Simulation summary

compound  symmetry  method  formation energy [eV/atom]
Ga2Zn4Y  Cmmm, No. 65  r2SCAN  -0.3
NbMoC  Fdd2  r2SCAN  -0.4